When Ca₄ZnIn [No. 123] is calculated with PET-MAD-S 1.6 (machine-learned potential), the formation energy is -0.28 eV per atom.